r2SCAN run on rhombohedral AsBr₆Li₂Rb [R3̄] (remark: without LO-TO splitting) finished: highest zone-center phonon = 286 cm⁻¹
PBEsol run on Ag2ZnPbSe4 [I-4] finished: lowest optical phonon at the zone centre (negative if imaginary) = 27.54 cm⁻¹
BLYP run on trigonal CdNa₂Se₂ [P3m1] finished: electron effective mass = 0.11 electron masses
PBEsol+D3 run on MgHgTe2 [P-4m2] finished: volume = 32.5 Å³ per atom
SevenNet-l3i5 (machine-learned potential) run on tetragonal BaPtSi₃ [I4mm] finished: formation energy = -0.61 eV per atom
r2SCAN+SOC run on Cs3In2I5 [C2/m] (remark: doubtful: it includes the strain energy of another functional's geometry) finished: formation energy = -1.36 eV per atom
r2SCAN run on monoclinic Nb₃Pd₈Ta [C2/m] finished: density = 11.66 g/cm³, mean distance to the nearest neighbour = 2.785 Å, lattice constant a = 9.364 Å, lattice constant b = 8.411 Å, lattice constant c = 4.832 Å, β of the conventional cell = 101.1 °
r2SCAN run on orthorhombic Al₄CO₄ [Cmc2₁], +2.25% [001] uniaxial strain (remark: without LO-TO splitting) finished: highest zone-center phonon = 912 cm⁻¹
PBEsol run on tetragonal Al₄GeMn₄Si₃ [I4mm] finished: bulk modulus = 148 GPa
PBEsol run on RhPtCu4 [P4/mmm] finished: resistivity times mean free path, ρλ (in the basal plane) = 6.364 10⁻¹⁶ Ω m², resistivity times mean free path, ρλ (along c) = 14.40 10⁻¹⁶ Ω m², Poisson's ratio (Hill average) = 0.354, longitudinal speed of sound in a polycrystal = 4.850 km/s, transverse speed of sound in a polycrystal = 2.307 km/s, elastic Debye temperature = 333.9 K
PBEsol run on monoclinic H₄La₄S₂SeTe [C2/m], +2.4% (001) biaxial strain finished: lowest optical phonon at the zone centre (negative if imaginary) = 79.32 cm⁻¹, mean electronic relative permittivity = 8.405, long-wavelength refractive index (mean over directions) = 2.899
HSE06 run on AlC₂Ta₃ MAX phase finished: lowest optical phonon at the zone centre (negative if imaginary) = 50.74 cm⁻¹
PBEsol run on monoclinic Mg₂OTe₃Zn₂ [Cm] finished: calculated band gap = 0.17 eV
PET-OMat-S (machine-learned potential) run on Ru2GeAl [P4/mmm] finished: volume = 13.7 Å³ per atom
r2SCAN run on chalcopyrite As₂MgSi, -1% (110) biaxial strain finished: energy relative to the unstrained cell = 1.652 meV/atom, mean in-plane stress, positive in tension = -1.111 GPa
RPA@r2SCAN run on CsRbH2S2 [Pm] finished: formation energy = -0.97 eV per atom